tetragonal barium manganese arsenide (BaMn<sub>2</sub>As<sub>2</sub>) (space group I4/mmm), (1 0 1) face, terminated by a half layer of Ba, with Mn beneath by r2SCAN meta-GGA => surface energy per unit area 0.88 J/m2